At the r2SCAN+rVV10 level, Al<sub>3</sub>O<sub>4</sub>Cl [R-3] shows an energy of formation of -2.96 eV/atom. According to r2SCAN meta-GGA, Ce<sub>2</sub>AsO<sub>2</sub> [P-3m1] has a net moment of 0.00 μB/atom. According to r2SCAN meta-GGA, Cs<sub>2</sub>BaGe<sub>4</sub> [I-42m] has a volume of 40.1 Å³/atom. According to r2SCAN meta-GGA, MnHfF<sub>6</sub> [R-3] has an energy of formation of -3.63 eV/atom. At the r2SCAN meta-GGA level, Ca<sub>2</sub>HgTeO<sub>6</sub> [P2<sub>1</sub>] (ISPIN = 1) shows an energy of formation of -1.98 eV/atom. According to r2SCAN+rVV10, CrNb2S4 [Cc] has a spin polarisation of a current along its best direction of 0.0 %, a largest altermagnetic splitting of 0.00 eV, a mean altermagnetic splitting of 0.000 eV and a lead of the best altermagnetic order over the best other of -38.2 meV per magnetic atom. According to r2SCAN meta-GGA, LuTiGe [P4/nmm] has a largest atomic moment of 0.69 μB, a magnetisation of 0.10 T, a size of the spin polarisation at Fermi level of 33 % and a lead of parallel spins over the best other order of 13 meV per magnetic atom. According to r2SCAN+U fit to orders, Monte Carlo, MgFeCl4 [Fdd2] (transition: Néel) has a Néel temperature by the fit to orders of 18 K. According to r2SCAN meta-GGA, Pb<sub>3</sub>(AsO<sub>4</sub>)<sub>2</sub> [R-3m] has a net moment of 0.00 μB/atom. At the r2SCAN+rVV10 level, Hf3As2S4 [P-3m1] shows a net moment of 0.00 μB/atom. According to r2SCAN meta-GGA, the (111) surface of ScNi [Pm-3m] (no spin) has a work function of 3.31 eV. According to r2SCAN meta-GGA, Hf<sub>4</sub>Co<sub>2</sub>In<sub>4</sub>Sn [P2/m] has a computed band gap of 0.00 eV.